Simulation summary

1. single Mo adatom on suspended graphene with one C vacancy, biaxially stretched by 2%: rev-vdW-DF2 on r2SCAN+rVV10 geometries (remark: the same calculation in r2SCAN+rVV10 missed its lab check) binding energy (at its deepest site, against the free atom, positive if bound) 8.17 eV, energy relative to the free atom (at the transition state for passing through) -4.48 eV, energy relative to an adatom on the pristine sheet (at its deepest site) -7.73 eV, energy relative to an adatom on the pristine sheet (at the transition state for passing through) -4.03 eV
2. wurtzite-type ZnO with magnesium substituted on 25% of the cation sites, stress-free, one quasi-random Zn36Mg12O48 cell, uniform polarization reversal through the layered hexagonal structure: DFT-LDA (remark: the same calculation in r2SCAN+rVV10 missed its lab check; real films switch at far lower fields) intrinsic coercive field from the path's steepest slope (forward) 14.5 MV/cm, intrinsic coercive field from the path's steepest slope (backward) 14.6 MV/cm
3. single Ru adatom on the Mo(110) surface whose outermost layer is one-quarter Sn: r2SCAN+rVV10 (remark: not checked against measurements; the added element's arrangement is assumed) hopping diffusion barrier in the easiest direction 1.251 eV, barrier for exchange with a surface atom 0.845 eV
4. the reaction H2O* → OH* + H* on Sc/Si-terminated ScSi(010) (axes c < a < b): RPBE//rev-vdW-DF2 (remark: not checked against measurements) reaction energy (each species adsorbed separately) -1.28 eV
5. 1T-HfS2 (P-3m1), Mg on Hf's site: HSE06 hybrid DFT distance from the Mg atom to its nearest neighbour, S (charge 0) 2.42 Å, displacement of the Mg atom from the lattice site (charge 0) 0.45 Å, distance from the Mg atom to its nearest neighbour, S (charge -2) 2.58 Å, displacement of the Mg atom from the lattice site (charge -2) 0.01 Å
6. the aqueous equilibrium [MoF3(OH)(H2O)2] + HF ⇌ [MoF4(H2O)2] + H2O: ωB97M-V/SMD//B3LYP-D4 with 12 explicit outer waters (remark: not checked against measurements, and ωB97M-V/SMD's mean absolute error on binding constants is 1.8 log units) log10 of the equilibrium constant at 25 °C 3.6, standard Gibbs energy of reaction at 25 °C -20.8 kJ/mol
7. Pt(111)/a-SiO2/Pt(111), model's 72 O atoms bonded to two Si in the amorphous SiO2 in a stack: PBEsol on r2SCAN geometries (remark: atoms' shifts narrowly missed their lab check; one small model of the interface; the stack has a lower, rebuilt form; the shift's zero is unsure by a few tenths of an eV) mean initial-state O 1s binding-energy shift (relative to the mean line 3 to 5.5 Å from the metal in the amorphous SiO2) -0.01 eV, lowest initial-state O 1s binding-energy shift (relative to the mean line 3 to 5.5 Å from the metal in the amorphous SiO2) -0.50 eV, highest initial-state O 1s binding-energy shift (relative to the mean line 3 to 5.5 Å from the metal in the amorphous SiO2) 0.27 eV
8. rs-Ga0.75Sc0.25N with 2.08 cation% Y, stress-free, one quasi-random Ga35Sc12YN48 cell: r2SCAN+rVV10 (remark: this method missed its lab check) energy relative to the wurtzite phase 455.2 meV per formula unit
9. diamond cubic Si (Fd-3m), N_i, charge +1, atom: N with 3 Si at 1.70 to 1.78 Å, part of the defect: PBEsol ΔSCF on r2SCAN geometries (remark: such values missed their lab check; one k-point can split like atoms by about 0.3 eV) core-level N 1s binding-energy shift (relative to N on Si's site at charge -1) 0.50 eV
10. 1H-MoS2 monolayer, free-standing, with one top-side S point vacancy and one Ca atom, where it lands from above: r2SCAN+rVV10 (remark: this method missed its lab check) height above the sheet's mid-plane 2.53 Å
11. glassy Si2N2O, reaction Si-N + NH3 → Si-NH2 + H-N of one molecule with one Si-N bond, at one 1.87 Å bond picked for a low product, with the attacked Si bonded to 1 O and 3 N, and the leaving N to 3 Si at angles of 89° and 153° to the bond: rev-vdW-DF2 on r2SCAN+rVV10 geometries (remark: barely checked against measurements; a learned potential made the glass; probably about 0.2 eV too low, to judge by coupled cluster on molecules; the highest of 2 saddles) transition-state energy (relative to the free gas and the empty glass) 0.65 eV, activation barrier (from the molecule's lowest state beside the bond) 1.01 eV
12. amorphous SiO2 surface with an OH density of 4.1 nm⁻², HfCl4 adsorbed, 1.45 nm² cell: r2SCAN+rVV10 (remark: not checked against measurements; one patch of a glass that a learned potential made; the slab has a lower form) molecular adsorption energy (negative if bound) -1.32 eV
13. gaseous RuMe3⁻, singlet, anion of: trimethylruthenium: ωB97M-V//ωB97X-D3(BJ) electronic energy of the triplet relative to the singlet 0.37 eV
14. monoclinic ZrO2, F_O-N_O pair, in its lowest form at each charge: r2SCAN meta-GGA (remark: the pair may not be bound; its two charges lie on unlike sites or axes; not checked against measurements) transition level above valence band (+3/0) 0.87 eV, pressure coefficient of the transition level's height above the valence band (+3/0) -2 meV/GPa, pressure coefficient of the transition level's depth below the conduction band (+3/0) 3 meV/GPa
15. the gas-phase dissociation InMe2(CH2Ph)⁺ → InMe(CH2Ph)⁺ + CH3: ωB97M-V//ωB97X-D3(BJ) (remark: not checked against measurements) dissociation energy at 0 K 1.47 eV
16. a-Si3N4 surface bearing 4.3 NH2 groups and 4.3 NH groups per nm², tetrakis(dimethylamido)zirconium adsorbed, 1.16 nm² cell: rev-vdW-DF2//r2SCAN+rVV10 (remark: not checked against measurements; one patch of a glass that a learned potential made; the slab has a lower form) molecular adsorption energy (negative if bound) -0.99 eV